First-principles data

| Compound | System | Method | Remark | Result |
|---|---|---|---|---|
| hydroxylated β-Ga2O3(010) with a terminal-OH coverage of 5.8 per nm² and a bridging-OH coverage of 5.8 per nm² | reaction O-H* + O-Ga(NMe2)2* → (O)2Ga(NMe2)* + HNMe2 (later ligand exchange; following O-H* + Ga(NMe2)3 → O-Ga(NMe2)2* + HNMe2; the grafted Ga is bonded to one O and one OH of the surface), 1.37 nm² cell | r2SCAN+rVV10 | not checked against measurements; other bonds change too | reaction energy to the separated products 1.01 eV; ΔEr to the adsorbed product state, prior to desorption 0.16 eV; desorption energy of the gaseous product 0.85 eV |
| dissociation of adsorbed N2 into 2 adsorbed N atoms on Ir(100) | - | RPBE//rev-vdW-DF2 | not checked against measurements | surface reaction energy ΔE, each adsorbate in its own cell 0.73 eV |
| Al(C2H5)3Cl* → Al(C2H5)2Cl* + C2H5* on Al-terminated Ni2Al3(10-11) | - | optB88-vdW//rev-vdW-DF2 | this method puts whole depositions too far uphill | surface reaction energy ΔE, each adsorbate in its own cell -0.75 eV |
| SiH3Cl* → SiH2Cl* + H* step on Si-terminated TaSi2(10-12) at a CH3 precoverage of 7.9 nm⁻² | 1.53 nm² cell | RPBE//rev-vdW-DF2 | not checked against measurements; the surface itself rearranges; an adsorbed state may be short-lived; it may split as it lands; the layer has a lower arrangement that the search missed | surface reaction energy ΔE, each adsorbate in its own cell -0.92 eV |